PbHfSe$_3$ in Pm-3m / DFT (PBEsol) (remark: without LO-TO splitting) / maximum zone-center phonon frequency (no LO-TO splitting) 235 cm-1
Sn2Ge2Si3 in R3m, -1.6% biaxial strain in the (0001) plane / DFT (PBEsol) / mean atomic volume 24 Å3/atom
V$_2$B in I4/mcm / DFT (PBEsol) / calculated bandgap energy 0.0 eV
Ti$_2$Co$_3$Al in P4/mmm / r2SCAN meta-GGA / length of lattice vector a 2.943 Å / lattice parameter c 8.795 Å / crystallographic density D$_x$ 6.529 g cm⁻³ / average nearest-neighbor distance ⟨d$_{NN}$⟩ 2.534 Å